First-principles data

formula & space group & theory & mean phonon frequency (Na) [cm-1] & mean phonon frequency (Ba) [cm-1] & mean phonon frequency (B) [cm-1] & mean phonon frequency (O) [cm-1] \\
\hline
NaBaBO3 & C2/m & r2SCAN & 199 & 106 & 894 & 429 \\